Compound & Symmetry & Case & Theory & Remark & Result \\
\hline
Si-doped rutile TiO2 (1 Si replacing Ti in 8 formula units) & - & epitaxial (110) film fully strained on a SnO2 substrate, P1 phase, parent rutile axes a ≤ b & r2SCAN+rVV10 & not checked against measurements; for one orientation of the dopants; undoped rutile TiO2 comes out much too soft; includes local shifts around the defects & mean polar displacement Δ_Ti along a 0.016 Å; mean Ti polar displacement along the b axis 0.039 Å; site-averaged Ti polar displacement δ_c 0.076 Å \\
monoclinic ZrO2(-111) hydroxylated to 4.5 bridged OH groups/nm² & - & C atom (in C6H4N3; bonded to N and 2 C; one of 2 alike) of reacted benzotriazole (split into C6H4N3 (on Zr) and H (on O)), coverage = 0.75/nm2 & HSE06 ΔSCF on r2SCAN+rVV10 geometries & its lab check passed, but had no case like this; other products may be lower & C 1s core-level binding energy (CLBE, from the surface's pre-adsorption vacuum level, aligned to one measured peak) 290.29 eV \\
Sb substituting for one Al atom at a depth of 2.8 Å in Al-terminated RuAl(100) & - & - & r2SCAN+rVV10 on rescaled rev-vdW-DF2 geometries & the same calculation in rev-vdW-DF2 missed its lab check on pure metals & substitution energy E_sub with SbH3 gas minus 3/2 H2 as the Sb reservoir and solid Al as the Al reservoir -0.13 eV; segregation energy relative to the equivalent site 5.8 Å below the surface (negative if this site is favored) 0.26 eV \\
first transition state in the aqueous cleavage of the Zn-O bond of Zn(OH)(H2O)2-OGa(OH)2(H2O) (a cluster model of an oxide of In, Ga, Zn or Sn, such as IGZO or ITO) by H2O2 (keeping its O-O bond) & - & 3 further explicit waters, etchant at 1 mol/L, a path on which the metal first binds the new group; at this point: Zn-O forms and 2 H transfers & ωB97M-V/SMD//B3LYP-D4 & - & Wiberg bond order between the central Zn and the leaving O 0.15; IAO charge on the central Zn atom 1.56 e; partial charge on the leaving oxygen from intrinsic atomic orbital analysis -0.96 e; WBI of the forming Zn–O bond 0.10 \\
CO⁺ + FeF2(CO)2 + 2e⁻ fragmentation channel of gas-phase FeF2(CO)3 under electron impact & - & - & ωB97M-V//ωB97X-D3(BJ) & not checked against measurements & thermochemical threshold E_th(0 K) 14.45 eV \\
Bi2Te3-type indium(III) telluride & - & r2SCAN-relaxed structure & r²SCAN & without dispersion, so weakly bound layers or chains may lie too far apart & Fermi velocity averaged over the Fermi surface 5.19 ×10⁵ m/s \\
the aqueous cleavage of the Si-Cl bond of SiCl3-Cl by water (helped by HF) & - & 3 further explicit waters, etchant at 1 mol/L, a second alternative to the lowest path found, associative path & ωB97M-V/SMD//B3LYP-D4 & this method missed its lab check & Gibbs energy of activation at 25 °C taken as the largest increase from the reactants or any preceding minimum 58.8 kJ/mol \\
AuAl & P21/m & - & r2SCAN + SOC & not checked against measurements & electron-phonon coupling strength λ 0.473; λ_tr along a (xx) 0.461; λ_tr,yy (along b) 0.548; zz transport e-ph coupling constant λ_tr 0.514; logarithmically averaged phonon energy ħω_log 9.07 meV \\